Computed values

An O atom (bonded to 3 In and 1 Zn; 2.80 Å from the defect) at an O vacancy (charge +2; the missing O was bonded to 3 In and 1 Ga; nearest metals In at 2.2 Å, Ga at 2.4 Å, In at 2.4 Å, In at 2.6 Å and Ga at 3.4 Å) in amorphous-phase InGaZnO4 was studied in HSE06 on r2SCAN geometries (remark: such values missed their lab check; a learned potential made the glass), where its ¹⁷O quadrupole coupling constant (C_Q) equals 3.51 MHz.

The reaction [C4H9S]* + HfCl4 → Cl* + [C4H9S]HfCl3 at a full inhibitor layer of butanethiol (bound by BuSH + OH* → C4H9S* + H2O; 3.3 per nm²) on amorphous HfO2 with 6.7 OH per nm² (1.19 nm² cell) was studied in HSE06-D3(BJ)//r2SCAN+rVV10 (remark: not checked against measurements; from a constrained structure, not a true saddle; one patch of a glass that a learned potential made; the products lie above the transition state), where its apparent barrier (transition state vs. separated reactants) equals -0.54 eV.

Within optB88-vdW//rev-vdW-DF2, atomic Al adsorbed on Al/Rh-terminated RhAl(110) (remark: the same calculation in rev-vdW-DF2 missed its lab check) is found to have an E_form relative to bulk Al of -0.64 eV.

An oxygen–zirconium divacancy (V_O–V_Zr) in ZrHfO4 (Pc, monoclinic) (polar orthorhombic phase, Hf and Zr in alternate (001) planes, charge -3, spin 1/2, on the O site with 1 Hf and 2 Zr at a mean 2.11 Å, about C1 symmetry, nucleus: Hf with 7 O at 2.03 to 2.28 Å, 3.5 Å from the atom with the most spin) was studied in HSE06 (remark: the isotropic part lacks core polarization), where its ¹⁷⁷Hf A-tensor eigenvalue of smallest magnitude equals 25.4 MHz, its ¹⁷⁷Hf HFC principal value Aii (second largest in magnitude) equals 26.5 MHz and its ¹⁷⁷Hf principal hyperfine coupling constant (largest in magnitude) equals 28.1 MHz.

the gas-phase reaction InEtCl2 → InEtCl + Cl was studied in a collision-limit estimate on ωB97M-V//PBE0-D3(BJ) (remark: not checked against measurements), where its log10 of an upper bound on the high-pressure rate constant in s⁻¹ at 200 °C equals -25.1, its log10 of an upper bound on the high-pressure rate constant in s⁻¹ at 300 °C equals -17.6 and its log10 of an upper bound on the high-pressure rate constant in s⁻¹ at 400 °C equals -12.4.

HfCl4 adsorbed on a-SiO2 with a Si-CH3 coverage of 4.1 nm⁻² (1.45 nm² of surface per supercell) was studied in transition-state theory on HSE06-D3(BJ)//r2SCAN+rVV10 (remark: not checked against measurements; one patch of a glass that a learned potential made; the slab may have a lower form), where its Arrhenius activation energy Ea,des for desorption of the intact molecule, T = 250 °C equals 0.95 eV, its 150 °C rate constant for desorption as the intact molecule, as log10(k/s⁻¹) equals 5.5, its 250 °C rate constant for desorption as the intact molecule, as log10(k/s⁻¹) equals 7.7, its 350 °C rate constant for desorption as the intact molecule, as log10(k/s⁻¹) equals 9.1 and its 450 °C rate constant for desorption as the intact molecule, as log10(k/s⁻¹) equals 10.1.

Within RPBE//r2SCAN+rVV10, the reaction LaCl3* → La vacancy + LaCl3(g) at a top La atom (originally bonded to 9 F) on (0001) facet of LaF3 (periodic surface cell, 1.33 nm² in area) (remark: not checked against measurements) is found to have an energy cost of releasing the etch product from the surface into the gas phase of 3.08 eV.

Within TASK on r2SCAN geometries, the P-4m2 phase of Si3Ge in which arsenic substitutes for 4.17% of the silicon atoms (1.5×10²¹ dopants per cm³) (ordered alloy, periodic array of neutral dopants, site beside 2 Si and 2 Ge, at the undoped r2SCAN lattice, site symmetry mm2, no spin-orbit coupling) (remark: the same calculation in HSE06 missed its lab check; another form is close in energy, and other methods may prefer it) is found to have a conductivity effective mass along c (pristine host, rigid-band model, same electron density) of 0.487 m_e and a m*_opt ⊥ c (undoped host, rigid bands, same n) of 0.438 m_e.

Randomly placed Mo vacancies in MoSi2 (I4/mmm, tetragonal) (Mo-site fraction 17%, overall site fraction 5.8/100, no phonons, direction-averaged) was studied in r2SCAN + Kubo-Greenwood on PBEsol geometries (remark: not checked against measurements; over 15% unsure, as the sampled cells differ; the cells have too few levels near the Fermi level for a sure extrapolation; the true value may be far higher, owing to localization; it may even be an insulator; the host has few or slow carriers, so it may be off severalfold), where its ρ0 equals 1370 μΩ·cm and its residual resistivity per unit defect concentration equals 240 μΩ cm per % of sites.

Within r2SCAN, Al7Ag2Ca3 (R-3m, rhombohedral) (r2SCAN-optimized geometry) is found to have a G/A (ballistic) across (0001) of 0.322 ×10¹⁵ S/m², a G/A (ballistic) across (10-10) of 0.510 ×10¹⁵ S/m², a G/A (ballistic) across (11-20) of 0.524 ×10¹⁵ S/m² and a G/A (ballistic) across (10-11) of 0.505 ×10¹⁵ S/m².

Within PBE0-D3(BJ)//ωB97X-D3(BJ), dissociative electron capture by gaseous TaO(OH)3 to form the TaO(OH)2⁻ anion and neutral OH (remark: not checked against measurements) is found to have a thermochemical threshold at 0 K of 4.34 eV.

Within rev-vdW-DF2, the reaction H2* → 2 H* on Si-terminated CoSi2(111) precovered with 16.1 Si per nm² (1.12 nm² cell) (remark: this method missed its lab check on clean surfaces' barriers; the clean surface was searched harder than the layer; the clean surface's value is doubtful; it binds differently on the clean surface) is found to have a ΔΔE_TS (covered − clean, each vs. gas phase) of 0.20 eV.